PET-OMat-S (machine-learned potential) run on tetragonal GaGe2LiRu4 in P4/mmm, no. 123 (remark: without LO-TO splitting) finished: ω_max(Γ) = 438 1/cm